- hexagonal MgIr2 (#194), Mg(Ir)^0 (6-fold site), in the iridium-rich limit, using a cell of 36 atoms: r2SCAN+D3(BJ)-ATM E_form 1.1 eV
- tetragonal Ti2NbMn3 (#123), V(Ti)^0, relative to the pure elements, supercell of 24 atoms: DFT (PBEsol) E_form 4.7 eV
- Cu2Sb2Se5, neutral Sb vacancy in a sheet, 36-atom cell, from the pure elements: PET-OMat-S (machine-learned potential) E_form 0.8 eV
- Sc3Ru2In3 (P31m), neutral In interstitial, 24-atom cell, from the pure elements: DFT (r2SCAN) E_form 1.6 eV